Calculated properties

Within DFT-PBEsol, AgAlS2 (Amm2) is found to have an E_form of -0.60 eV per atom.

Within DFT (LDA), TlAgBr₂Cl₂ (Cm) (remark: doubtful: it includes the strain energy of another functional's geometry) is found to have an E_form of -0.71 eV per atom.

ZnPbSbF (P4/nmm) was studied in SevenNet-0 (machine-learned potential), where its E_form equals -0.87 eV per atom.

Al₂NiIr₂MnNb₂ (P4̄m2) was studied in RPA@r2SCAN (remark: doubtful: it includes the strain energy of another functional's geometry), where its E_form equals -0.56 eV per atom.

Pb2Bi2S3Po2 (P-3m1) was studied in r2SCAN+rVV10, where its E_form equals -0.48 eV per atom.

TaPtSi (Pnma) was studied in DFT-PBEsol, where its E_form equals -0.77 eV per atom.

Within DFT-HSE06, MoW₂ZrSi₄ (C2/m) (remark: doubtful: it includes the strain energy of another functional's geometry) is found to have an E_form of -0.03 eV per atom.

ZnMgO₂ (Pmmn) was studied in DFT-PBEsol, where its E_form equals -2.11 eV per atom.

ReMoS₄ (P3̄m1) was studied in r2SCAN+rVV10 (remark: doubtful: it includes the strain energy of another functional's geometry), where its E_form equals -0.72 eV per atom.

Within rVV10, VHfS₃Se (Pm) is found to have an E_form of -1.18 eV per atom.

Within DFT-r2SCAN, CdKPS₄ (I4̄) is found to have an E_form of -0.74 eV per atom.

Within DFT (LDA), VNiGe (I4/mmm) is found to have an E_form of -0.27 eV per atom.

Al₆Cu₂CoIr (P3̄m1) (P3̄m1 ordering, 33% unlike pairs) was studied in DFT-HSE06 (remark: doubtful: it includes the strain energy of another functional's geometry), where its E_form equals -0.50 eV per atom.

Within DFT-PBEsol, V2TaC2 (C2/c) is found to have an E_form of -0.57 eV per atom.

Ta₃As₄ (I4/mmm) was studied in MACE-MPA-0 (machine-learned potential), where its E_form equals -0.38 eV per atom.

Within PET-OMat-S (machine-learned potential), FeLiSe₂ (R3̄m) is found to have an E_form of -0.52 eV per atom.

Within DFT-r2SCAN, Hg₂Pb₃S₄Te (Imm2) is found to have an E_form of -0.29 eV per atom.

Within DFT-HSE06, Co₁₆MoFe (C2/m) (remark: doubtful: it includes the strain energy of another functional's geometry) is found to have an E_form of -0.07 eV per atom.

Within rev-vdW-DF2, Pt₂WS₄Se₂ (P3m1) is found to have an E_form of -0.41 eV per atom.

Within MACE-MPA-0 (machine-learned potential), Zn₄Li₃Mn (P4/mmm) is found to have an E_form of -0.11 eV per atom.

InTi₂Te₄ (P2/m) was studied in MACE-MPA-0 (machine-learned potential), where its E_form equals -0.63 eV per atom.

Within r2SCAN+rVV10, Cr₅W₄Nb (P4/mmm) (remark: doubtful: the cells may be in different spin or electronic states, so their differences needn't come from the stated change) is found to have an E_form of 0.14 eV per atom.

W5Sb4 (I4/m) was studied in DFT-PBEsol, where its E_form equals 0.32 eV per atom.

Within DFT-HSE06, MgAgScSe3 (Cm) (remark: doubtful: it includes the strain energy of another functional's geometry) is found to have an E_form of -1.24 eV per atom.

ZrAl₂MgO₆ (P3̄m1) was studied in SevenNet-0 (machine-learned potential), where its E_form equals -2.90 eV per atom.

Within DFT-PBEsol, Sn₂YNaO₆ (P4/mmm) is found to have an E_form of -2.10 eV per atom.

Pb2SrCaTe4 (P2/m) was studied in DFT-PBEsol, where its E_form equals -1.00 eV per atom.

Within DFT-PBEsol, Ti₅Cu₃Ru (I4̄m2) is found to have an E_form of 0.37 eV per atom.

Sb₄Se₃ (R3̄m) was studied in r2SCAN+rVV10, where its E_form equals -0.19 eV per atom.

PbIn₂ (Fm3̄m) was studied in PET-MAD-S 1.6 (machine-learned potential), where its E_form equals 0.10 eV per atom.

MnNaRbF₅ (Pmmm) was studied in DFT-r2SCAN, where its E_form equals -2.92 eV per atom.

Within DFT-PBEsol, Sc4SbTe3S (Cm) is found to have an E_form of -1.33 eV per atom.